ScTaSn₂ in Pmn2₁, #31; r²SCAN; average DOS within approximately ±0.4 eV of the Fermi level 0.448 states/eV per atom